When a free-standing (01$\bar{1}$2)-cut membrane of corundum-structured Al$_{2}$O$_{3}$ (R$\bar{3}$c) comprising 8 cationic layers (indexed with a 4.8 × 4.8 × 13.0 Å unit cell, 2×2 lateral cell, unpassivated faces, 2 Mg at Al sites plus 1 vacant O site per 97 Å² cell, dopants in the outermost cation layer) is calculated with r2SCAN+rVV10 (remark: not checked against measurements), the solution energy (taking up rock-salt MgO and giving off corundum) is 0.357 eV per Mg and the change on doping in the vacuum-level step (face near the dopants minus far face) is -0.48 eV.